Simulation summary

## Zr2Al3 [Fdd2]
anisotropic Eliashberg theory in PBEsol results
critical temperature within the anisotropic Migdal–Eliashberg formalism: 0.0 K

## Pb2HgO2Cl2 [C2/m]
r2SCAN+rVV10 results
formation energy from the elements: -1.21 eV/atom

## silver orthothioantimonite (Ag3SbS3) [P21/c]
r²SCAN results
computed band gap E_g: 1.73 eV
measured: Ag3SbS3 (pyrargyrite, R3c): band gap = 1.8 eV

## LuNiAs [P-62m]
a learned potential, Reuss's bound at 300 K, on a structure that the potential relaxed and DFT didn't results
MLFF Reuss bound on the bulk modulus at T = 300 K: 118.3 GPa

## Cs2NaSbF6 [Fm-3m]
HSE results
computed smallest direct band-gap energy E_g,dir: 5.71 eV

## LiWSiN3 [P63mc]
r²SCAN results
formation energy from the elements: -1.03 eV/atom

## La2BiO4Cl [P4mm]
r²SCAN results
density: 6.51 g/cm^3
ΔE vs. competing phases: 5 meV/atom
cohesive energy: 5.75 eV/atom

## Cu2MnSb [R-3m]
r²SCAN results
current spin polarisation (positive for majority spin): 0.0 %
smallest unscreened plasma frequency for any polarisation direction: 4.62 eV
max. eigenvalue of the ω_p tensor: 6.07 eV
ρλ product: 12.5 10⁻¹⁶ Ω m²
ρλ along the best axis: 9.5 10⁻¹⁶ Ω m²
resistivity times electron mean free path along the axis where the product is largest: 14.9 10⁻¹⁶ Ω m²

## indium(I) fluoride (InF) [Pbcm]
an independent-particle absorption spectrum (r2SCAN, shifted to HSE06's gap) results
birefringence (λ = 589 nm): 0.708
real part of the complex refractive index at 589 nm: 3.11
computed energy of the absorption threshold above the fundamental gap: 1.30 eV

## AlOs(CN)5 [Imm2]
r2SCAN, of the electrons alone, at long wavelengths results
double refraction: 0.066
refr. index: 1.721

## Cd5(BO3)3I [Cm]
r²SCAN results
volume: 13.7 Å^3/atom

## Na2TaSbO6 [P21/m]
r²SCAN results
computed band gap E_g: 3.32 eV